DFT results

crystal	symmetry	system	functional	remark	mean atomic volume [Å³ per atom]
CsAlSe3	Cc	+0.8% biaxial strain in the (001) plane	PBEsol	doubtful: two programs disagree under PBEsol	32.5
LuSc2S4	No. 12	-	r²SCAN	-	21.0
BeZnS2	No. 160	-	r²SCAN-L	-	17.0
TaW5	No. 65	-1.2% uniaxial strain parallel to [001]	HSE06	-	16.0
MoTaNbAl9	Fmm2	-	r²SCAN	-	15.4
Ir2Ni	No. 164	-1% uniaxial strain parallel to [11-20]	PBEsol	-	12.9
MgCd2S2Se	No. 119	biaxial ε∥ = +1.6%, (001) plane	r²SCAN	-	25.7
CoPdAu2In	No. 156	-	r²SCAN	not the ground state	18.2